[DFT-r2SCAN] indium(III) phosphide (InP), Si_In-Be_In complex, charge 0, Cs symmetry, local vibrational mode: the 8th highest of 12 found about its light atoms, in a phonon gap (remark: its lab check passed, but had no case like this; further local modes may be missing; the cell may be too small): isotope shift of the harmonic wavenumber (³⁰Si in place of ²⁸Si at the defect's Si) = -0.3 cm-1
[DFT-r2SCAN] bixbyite yttrium(III) oxide, Zr_Y-Si_Y complex, charge -2, C1 symmetry, local vibrational mode: the only one found about its light atoms, mainly a stretch of O-Si (remark: its lab check passed, but had no case like this): isotope shift of the harmonic wavenumber (³⁰Si in place of ²⁸Si at the defect's Si) = -3.8 cm-1, isotope shift of the harmonic wavenumber (¹⁸O in place of ¹⁶O at an O 1.77 Å from the defect's Si) = -19.8 cm-1
[DFT-r2SCAN] alpha-aluminium oxide (space group R-3c, rhombohedral), Ge_Al-C_O complex, charge 0, C1 symmetry, local vibrational mode: the only one (remark: its lab check passed, but had no case like this): isotope shift of the harmonic wavenumber (¹³C in place of ¹²C at the defect's C) = -32.5 cm-1
[DFT-r2SCAN] zinc-blende GaP (space group F-43m), N on P's site next to O on P's site, charge -1, C1 symmetry, local vibrational mode: the 2nd highest of 5 (remark: the cell may be too small): isotope shift of the harmonic wavenumber (¹⁸O in place of ¹⁶O at the defect's O) = -26.2 cm-1
[DFT-r2SCAN] bixbyite indium sesquioxide, Zn_In-N_O complex, charge -1, C1 symmetry, local vibrational mode: the only one, mainly a stretch of In-N (remark: its lab check passed, but had no case like this): isotope shift of the harmonic wavenumber (¹⁵N in place of ¹⁴N at the defect's N) = -18.7 cm-1
[DFT-r2SCAN] baddeleyite (zirconium oxide), Si_Zr-Ga_Zr complex, charge -1, C1 symmetry, local vibrational mode: the 3rd highest of 3 (remark: its lab check passed, but had no case like this; may lie within the host's longitudinal optical band): isotope shift of the harmonic wavenumber (³⁰Si in place of ²⁸Si at the defect's Si) = -8.3 cm-1
[DFT-r2SCAN] gallium(III) nitride (GaN), F_i-Si_Ga complex, charge 0, Cs symmetry, local vibrational mode: the 9th highest of 10 found about its light atoms, in a phonon gap (remark: its lab check passed, but had no case like this; further local modes may be missing): isotope shift of the harmonic wavenumber (³⁰Si in place of ²⁸Si at the defect's Si) = -3.3 cm-1